HSE06 predicts that Al4Si3O12 (#12) has a theoretical band gap E_g of 6.64 eV. r²SCAN predicts that MgTc2B2 (#127) has an enthalpy of formation of -0.38 eV per atom. r²SCAN gives MgCu4Sn (#216) a mean atomic volume of 14.2 Å³ per atom. HSE06 gives Pt2GeO6 (#58) (temperature: 300) a lattice thermal cond. κ_latt ∥ c (T = 300 K, HSE06, Boltzmann eq.) of 46.87 W/mK. Experimentally, SmInS3 (orthorhombic, Pbam) has a density of 5.08 g/cm³ (directly measured density). HSE06+D3 predicts that SmInS3 (#62) has a density ρ of 5.99 g cm⁻³ and an energy relative to competing phases of 42 meV atom⁻¹. r²SCAN gives Au4Ge3 (#141) an enthalpy of formation of 0.12 eV per atom. r²SCAN gives the (102) surface of CsGaBr4 (Pnma) a surface energy σ of 0.08 J/m2. r²SCAN+U gives NiMn5O12 (#65) a maximum local magnetic moment of 2.52 μ_B, a saturation magnetisation μ_0M_s of 0.00 T and an energy change from FM to the most stable non-FM ordering of -27 meV per magnetic atom. r²SCAN predicts that the (111) surface of RuTa2O6 (P42/mnm) (remark: may be polar) has a surface energy σ of 1.71 J/m2. MPB, on r²SCAN+rVV10 with the gap of HSE06 predicts that Ga2Al4Sb3As3 (I-42d) has a minimum wavelength for anomalous GVD in a waveguide of 830 nm. r²SCAN+rVV10 gives Dy3NiAl3Si2 (#189) a mean atomic volume of 18.5 Å³ per atom. Boltzmann equation in r²SCAN+U predicts that FeAsO4 (#65) (temperature: 300) (remark: without scattering by spins) has an average lattice thermal conductivity at 300 K (r2SCAN+U) of 24.8 W/mK, a lowest directional κ_L at 300 K (r2SCAN+U, phonon BTE) of 13.32 W/mK and a κ_lat anisotropy ratio (max/min) at 300 K from BTE calculations using r2SCAN with a Hubbard U correction of 2.45.